TaPt4Be3 in P4/mmm / DFT (r2SCAN) / shortest Pt–Be distance 2.44 Å / shortest Ta–Ta distance 2.80 Å
Rb2MnH6 in Fm-3m / DFT (r2SCAN) / shortest Mn–H distance 1.65 Å / shortest Rb–H distance 3.05 Å
Li2SmSbS4 in P2/m / DFT (r2SCAN) / shortest Li–S distance 2.73 Å / shortest Sb–S distance 2.74 Å / shortest Sm–S distance 2.78 Å
C10H6Cl4CuF2N2 in P-1 / r2SCAN+rVV10 / shortest C–H distance 1.08 Å / shortest C–N distance 1.33 Å / shortest C–F distance 1.34 Å / shortest C–Cl distance 1.72 Å / shortest Cu–N distance 2.03 Å / shortest Cu–Cl distance 2.26 Å